First-principles data

Mg$_2$Sc$_2$Pd$_3$Pt$_9$ (I4/mmm, no. 139) | DFT (LDA) | density of states within about 0.4 eV of the Fermi energy: 0.801 states/eV per atom
Ni$_3$AgIn$_2$ (P$\bar{6}$m2, no. 187), zinc incorporated on the indium sublattice (6-fold site), 1 in 12 | DFT-r2SCAN | density of states within about 0.4 eV of the Fermi energy: 0.745 states/eV per atom
Pt2Al3 (P-3m1) | PBEsol+SOC | density of states within about 0.4 eV of the Fermi energy: 0.193 states/eV per atom
LuZn$_{12}$ (C2/m, no. 12) | r2SCAN+D3(BJ)-ATM | density of states within about 0.4 eV of the Fermi energy: 0.199 states/eV per atom
Nb2Pd9Sb (P4/mmm), neutral Nb vacancy, 24-atom cell | r2SCAN+rVV10+SOC | density of states within about 0.4 eV of the Fermi energy: 0.430 states/eV per atom
Sc6Al2CN (Fm-3m) | DFT-HSE06 | density of states within about 0.4 eV of the Fermi energy: 0.290 states/eV per atom
LaScGa$_2$ (Fm$\bar{3}$m, no. 225), neutral vacant gallium site, 32-atom cell | HSE12 | density of states within about 0.4 eV of the Fermi energy: 0.400 states/eV per atom
TaW$_3$S$_2$Se$_6$ (P$\bar{6}$m2, no. 187) | DFT-r2SCAN | density of states within about 0.4 eV of the Fermi energy: 0.166 states/eV per atom
TaCo2 (Fd-3m), Re substituting for Ta, 1 in 8 | DFT-HSE06 | density of states within about 0.4 eV of the Fermi energy: 0.552 states/eV per atom | electron spin polarization in an energy window around E$_F$: -2.97 % | largest local spin magnetic moment μ$_{spin}$: 2.256 μ_B
PdCuAu6 (I4/mmm) | DFT-r2SCAN | density of states within about 0.4 eV of the Fermi energy: 0.331 states/eV per atom
FeIr2Pt (I-4m2), Mn substituting for Fe, 1 in 8 | r2SCAN+rVV10 | density of states within about 0.4 eV of the Fermi energy: 0.766 states/eV per atom | electron spin polarization in an energy window around E$_F$: -2.58 % | total magnetic moment per cell: 29.4 μ_B | largest local spin magnetic moment μ$_{spin}$: 3.818 μ_B
C15 UIr$_2$, lanthanum incorporated on the uranium sublattice, 1 in 8 | DFT-PBEsol | density of states within about 0.4 eV of the Fermi energy: 1.651 states/eV per atom | electron spin polarization in an energy window around E$_F$: 33.30 % | largest local spin magnetic moment μ$_{spin}$: 1.205 μ_B
PtCuAl$_6$ (Pmmm, no. 47) | DFT (LDA) | density of states within about 0.4 eV of the Fermi energy: 0.360 states/eV per atom
Ti$_2$Ag (I4/mmm, no. 139), lead incorporated on the silver sublattice, 1 in 9 | DFT-PBEsol | density of states within about 0.4 eV of the Fermi energy: 0.854 states/eV per atom
Zr$_6$PtPd (Pm$\bar{3}$, no. 200), titanium incorporated on the zirconium sublattice, 1 in 24 | r2SCAN+SOC | density of states within about 0.4 eV of the Fermi energy: 1.063 states/eV per atom
VCr$_2$AlB$_4$ (Pmmm, no. 47), tungsten incorporated on the chromium sublattice, 1 in 8 | HISS | density of states within about 0.4 eV of the Fermi energy: 0.215 states/eV per atom
WMoCr (P3m1, no. 156), neutral vacant chromium site (next to 3 Cr, 5 Mo and 6 W), 36-atom cell | r2SCAN+rVV10 | density of states within about 0.4 eV of the Fermi energy: 0.571 states/eV per atom
Zr$_3$Pt$_2$NiAl$_3$ (P$\bar{6}$2m, no. 189) | DFT-PBEsol | density of states within about 0.4 eV of the Fermi energy: 0.455 states/eV per atom
Mo$_2$Ir$_3$B$_5$ (Imm2, no. 44), neutral vacant boron site (site 1 of 3), 50-atom cell | r2SCAN+SOC | density of states within about 0.4 eV of the Fermi energy: 0.361 states/eV per atom
In$_3$Te$_4$ (R$\bar{3}$m, no. 166), iodine incorporated on the tellurium sublattice (3-fold site), 1 in 16 | rVV10 | density of states within about 0.4 eV of the Fermi energy: 0.318 states/eV per atom
Cu$_2$TaNb$_3$Sb$_6$ (Fmm2, no. 42) | DFT-PBEsol | density of states within about 0.4 eV of the Fermi energy: 0.561 states/eV per atom | CuNb$_2$Sb$_3$–CuTa$_2$Sb$_3$ mixing energy (P$\bar{4}$m2 endmembers as reference): -0.881 meV atom⁻¹
CoNiAs (P$\bar{6}$2m, no. 189), neutral vacant cobalt site, 27-atom cell | HISS | density of states within about 0.4 eV of the Fermi energy: 0.251 states/eV per atom
Sr2Cu3Se2O2 (I4/mmm), neutral Se vacancy, 36-atom cell | DFT-HSE06 (remark: doubtful: a missing or small moment may come from starting with too little spin, or none) | density of states within about 0.4 eV of the Fermi energy: 0.160 states/eV per atom
Hf$_2$RuAl$_3$ (R$\bar{3}$m, no. 166), neutral vacant hafnium site, 24-atom cell | DFT (LDA) | density of states within about 0.4 eV of the Fermi energy: 0.740 states/eV per atom